DFT results

| Formula | Space group | System | Theory | Remark | Result |
|---|---|---|---|---|---|
| Sc₁₄Se₆S₁₅ | P2₁/m, monoclinic | - | r²SCAN+rVV10 | - | total magnetic moment per atom 0.00 Bohr magnetons per atom |
| Zr5Si2B4N2 | P-3m1 | (0001) surface | DFT-r2SCAN | - | surface energy γ 1.44 J m⁻² |
| Sr₃B₂N₄ | Pm3̄m, cubic | - | DFT-r2SCAN | - | V/N 16.5 Å3/atom |
| K3SnCl5 | P21/c | - | DFT-r2SCAN | - | V/N 29.8 Å3/atom |
| NiPt₃ | P3̄m1, trigonal | - | DFT-r2SCAN | the magnetic order is undecided | largest site-resolved magnetic moment 1.16 μ_B; μ_0M_s 0.36 T; modulus of the electron spin polarization P(E_F) 4 %; lowest energy among non-FM spin configurations, referenced to FM 0.0 meV per magnetic atom |
| Sc2Hf2ZrN5 | I4/mmm | - | DFT-r2SCAN | - | rigidity modulus 180 GPa; Young modulus 436 GPa |
| Rb₂HgSe | Fm3̄m, cubic | - | DFT-HSE06 | - | computed minimum vertical gap between the valence and conduction bands 2.78 eV; computed E_gap with SO coupling 2.49 eV |
| RhSiTe (100) | P2₁/c, monoclinic | slab: large | the study of adsorption in HSE06 (starting from r²SCAN+rVV10's structures) | - | CO adsorption energy (HSE06) -1.27 eV |
| TlVO₃ (thallium metavanadate) | P2₁/m, monoclinic | - | r²SCAN+U+rVV10 | - | total magnetic moment per atom 0.00 Bohr magnetons per atom |
| Ac₂Te₃ | Pnma, orthorhombic | - | r²SCAN+rVV10 | - | ΔH_f -1.92 eV atom⁻¹ |
| Ca₄Pd₄GeSb (110) | C2/m, monoclinic | sites: 2 | RPA, on RPBE's structures | - | H adsorption energy (RPA) -0.62 eV |
| AgAuSe | C2/m, monoclinic | - | DFT-r2SCAN | - | K_0 41 GPa |
| InSi18As6 | P-31m | - | DFT-r2SCAN | - | crystallographic density D_x 3.10 g/cc; decomposition energy (negative if stable) 78 meV atom⁻¹; E_coh 4.15 eV atom⁻¹; N(E_F) 0.21 per eV per atom |
| quaternary Heusler MnCoNiGa (110) | - | - | RPBE | on (110), next to Co, Mn and Ni | RPBE energy barrier for dissociative chemisorption of N₂(g) 1.84 eV; N₂ dissociation TS energy (RPBE) 1.84 eV; RPBE dissociative adsorption energy of N₂ (adjacent fragments) -1.14 eV |
| HfZr₃TiTcSe₁₂ | P1, triclinic | - | r²SCAN+rVV10 | - | V/N 24.4 Å3/atom |
| SrY₂Al₂Ge₂Te₃ (131̄) | Cm, monoclinic | - | r²SCAN+rVV10 | perhaps lowered by a distortion | surface energy γ 0.71 J m⁻² |